First-principles data

Q: What does r2SCAN+rVV10 give for the etch step HBr(g) → Br (on 1 Zr) + H (on 1 O) (HBr splitting its H-Br bond, starting over Zr and O) on fluorinated monoclinic ZrO2(-111), with 18.0 F per nm² (1.33 nm² surface cell) (remark: not checked against measurements; the surface is metastable, as it has a lower form)?
A: The adsorption energy ΔE_ads of the unreacted species (more negative = more strongly bound) is -0.36 eV.